Simulation summary

With r2SCAN+U, we obtain for LiCa4MnOs2O12 (P21/c, monoclinic) an E_form of -2.4 eV/atom.

Calculations on KLa2VS5 (I4/mcm, tetragonal) with PBE yield an E_form of -1.7 eV/atom.

Calculations on Ra2PbO4 (Pbam, orthorhombic) with r²SCAN yield an E_form of -2.0 eV/atom.

With r²SCAN, we obtain for CaUF5 (P212121, orthorhombic) an E_form of -4.0 eV/atom.

With PBE, we obtain for Y4Ir2CuBr2 (I4/mmm, tetragonal) an E_form of -0.9 eV/atom.

With r²SCAN, we obtain for LiMgAgSn (F-43m, cubic) an E_form of -0.2 eV/atom.

With r²SCAN, we obtain for BaCu3O4 (P4/mmm, tetragonal) an E_form of -1.3 eV/atom.

Calculations on Tl2Hg3Se3S (Cc, monoclinic) with r2SCAN+rVV10 yield an E_form of -0.3 eV/atom.

With PBE, we obtain for VO2 (Pca21, orthorhombic) an E_form of -2.2 eV/atom. Measurements on V2O4 (alpha, P21/c) find a formation enthalpy of -1427.2 kJ/mol (298 K).

With r2SCAN+rVV10, we obtain for Cs2LaBr5 (P21/m) an E_form of -2.2 eV/atom.

With r²SCAN, we obtain for Ac2MnTcO6 (Pmma, orthorhombic) an E_form of -2.8 eV/atom.

Calculations on SmBi3O4Cl4 (Pmm2, orthorhombic) with vdW-DF3-opt2 yield an E_form of -1.9 eV/atom.

With PBE, we obtain for ZrB (Pbam, orthorhombic) an E_form of -0.7 eV/atom.

With r²SCAN, we obtain for Lu3Mn3Ga2Si (P-62m) an E_form of -0.5 eV/atom.

Calculations on EuYb2P2 (P-3m1, trigonal) with r²SCAN yield an E_form of -1.3 eV/atom.

With r2SCAN+U, we obtain for LiMnGa2O5 (C2/m, monoclinic) an E_form of -2.2 eV/atom.